Computed values

compound & space group & case & functional & result & measured \\
\hline
NbTaK2O6 & R3m & - & HSE06@PBE & computed bandgap energy 3.96 eV & KTa0.5Nb0.5O3 (alloy): band gap = 3.6 eV \\
Al3Y2As2 & C2/m & (001) face, 21.0 Å film & DFT-PBEsol & average distance from each atom to its closest neighbor 2.727 Å; geometric slab thickness excluding atomic radii 19.17 Å; minimum interatomic distance 2.595 Å & - \\